DFT results

Calculations on rhombohedral Sr3NpO6 [R-3] with DFT (r2SCAN) yield an average volume per atom of 17.3 Å^3/atom.